DFT results

Ti3AlC(001)/a-HfO2/Ti3AlC(001) stack, interstitial O (1.2 Å outside the electrode's outer plane; nearest its centre are O at 0.0 Å, Al at 1.8 Å and Hf at 2.0 Å) in a stack
functional: PBEsol on r2SCAN geometries
remark: atoms' shifts narrowly missed their lab check; one small model of the interface; includes a wider rearrangement of the stack; the stack's own moments are left out
defect-induced initial-state ΔEB(Al 2p) for one atom at a distance of 1.8 Å from the defect center: 0.43 eV
defect-induced initial-state ΔEB(Hf 4f) for one atom at a distance of 2.0 Å from the defect center: -0.02 eV
defect-induced initial-state ΔEB(Ti 2p) for one atom at a distance of 2.2 Å from the defect center: 0.35 eV
defect-induced initial-state ΔEB(Ti 2p) for one atom at a distance of 2.4 Å from the defect center: 0.28 eV
defect-induced initial-state ΔEB(O 1s) for one atom at a distance of 2.7 Å from the defect center: -0.07 eV
defect-induced initial-state ΔEB(O 1s) for one atom at a distance of 2.8 Å from the defect center: -0.14 eV